DFT results

cubic RbTaF3 (Pm-3m) was studied in r2SCAN meta-GGA (remark: doubtful: it includes the strain energy of another functional's geometry), where its heat of formation equals -2.02 eV atom⁻¹.
monoclinic SnGeTe2 (Cm) was studied in optB86b-vdW (remark: doubtful: it includes the strain energy of another functional's geometry), where its heat of formation equals -0.22 eV atom⁻¹.
Within DFT (PBE), MoFeP2 (P-3m1) is found to have a heat of formation of -0.54 eV atom⁻¹.
Within DFT (PBEsol), orthorhombic Fe2Co3Pt (Cmmm) is found to have a heat of formation of 0.00 eV atom⁻¹.
tetragonal K3HI2 (P4/mmm) was studied in PBE+D3(BJ), where its heat of formation equals -1.12 eV atom⁻¹.
orthorhombic Ti2TaRh6Pt3 (Pmm2) was studied in PET-OMat-S (machine-learned potential), where its heat of formation equals -0.73 eV atom⁻¹.
Within r2SCAN meta-GGA, monoclinic Na2TaO3 (C2/m) is found to have a heat of formation of -2.42 eV atom⁻¹.
Within DFT (PBEsol), PbGeZr2O6 (P4/mmm) is found to have a heat of formation of -2.30 eV atom⁻¹.
rhombohedral ZnHgSTe (R3m) was studied in DFT-LDA, where its heat of formation equals -0.35 eV atom⁻¹.
rhombohedral MgZn4O5 (R3m) was studied in PBE+D3(BJ), where its heat of formation equals -1.67 eV atom⁻¹.
Pd3Ni3Sn2 (Pmm2) was studied in SevenNet-l3i5 (machine-learned potential), where its heat of formation equals -0.29 eV atom⁻¹.
Within PET-OMat-S+D3(BJ) (machine-learned potential), orthorhombic W3MoSe6Te2 (Pmm2) is found to have a heat of formation of -0.46 eV atom⁻¹.
Within DFT (PBE), orthorhombic SrZnOTe (Cmcm) is found to have a heat of formation of -1.50 eV atom⁻¹.
TiMoTe4 (P-6m2) was studied in r²SCAN+rVV10 (remark: doubtful: it includes the strain energy of another functional's geometry), where its heat of formation equals -0.49 eV atom⁻¹.
Within PET-MAD-S 1.6+D3(BJ) (machine-learned potential), In2GaAl3N6 (Cm) is found to have a heat of formation of -0.96 eV atom⁻¹.
Within DFT (PBE), orthorhombic SnBi2Te4 (Cccm) is found to have a heat of formation of -0.15 eV atom⁻¹. Experiment gives SnBi2Te4 (R-3m) a formation enthalpy of -170.5 kJ/mol (298 K, EMF).
Within optB88-vdW, trigonal HfSSe (P3m1) is found to have a heat of formation of -1.66 eV atom⁻¹.
Within DFT-LDA, hexagonal TiMoSe4 (P-6m2) (remark: doubtful: it includes the strain energy of another functional's geometry) is found to have a heat of formation of -0.86 eV atom⁻¹.
tetragonal LaLuAl2O6 (P4/mmm) was studied in DFT (PBE), where its heat of formation equals -3.22 eV atom⁻¹.
cubic Cu4SnP4 (P-43m) was studied in PBE+D3(BJ) (remark: doubtful: it includes the strain energy of another functional's geometry), where its heat of formation equals 0.16 eV atom⁻¹.
Ba3TaRu2O9 (P4/mmm) was studied in DFT-LDA (remark: not the ground state; doubtful: it includes the strain energy of another functional's geometry), where its heat of formation equals -2.68 eV atom⁻¹.
Within PET-OMat-S (machine-learned potential), V2S5 (Cmmm) (started as Cmmm) is found to have a heat of formation of -0.39 eV atom⁻¹.
InAlO3 (R3c) was studied in DFT (PBEsol), where its heat of formation equals -2.27 eV atom⁻¹.
Within PET-OMat-S (machine-learned potential), monoclinic Cu5In4Sn (Cm) is found to have a heat of formation of 0.07 eV atom⁻¹.